Compound	Symmetry	Functional	Result
Ca(OH)2	P-3m1	HSE06	calculated minimum direct energy gap 6.13 eV
monoclinic K4SiO4	C2/c	HSE06	calculated minimum direct energy gap 4.64 eV
orthorhombic ordered Tl3SeI0.5Br0.5	Pmn21	HSE06+D3	calculated minimum direct energy gap 1.61 eV; density 8.25 g/cm3; decomposition energy ΔEd (compound minus competing phases) 29 meV per atom
rhombohedral MgIn2Se4	R-3m	HSE06+D3	calculated minimum direct energy gap 1.39 eV; density 5.19 g/cm3; decomposition energy ΔEd (compound minus competing phases) -7 meV per atom
monoclinic ordered Li2Hg0.25Cd0.75Cl4	Pm	HSE06	calculated minimum direct energy gap 3.24 eV
monoclinic NbIO6	P21	HSE06	calculated minimum direct energy gap 3.05 eV
Hg2Cd3Cl10	R-3m	HSE06	calculated minimum direct energy gap 3.61 eV
trigonal Cs2HfF6	P-3m1	HSE06	calculated minimum direct energy gap 9.68 eV
Cu2Al2SeS3	C2	HSE06	calculated minimum direct energy gap 2.88 eV
CaSnSe2	R-3m	HSE06	calculated minimum direct energy gap 1.45 eV
monoclinic BiBr3	C2/m	HSE06	calculated minimum direct energy gap 3.49 eV
monoclinic LiMg6Zn2ScO10	C2/m	HSE06	calculated minimum direct energy gap 5.45 eV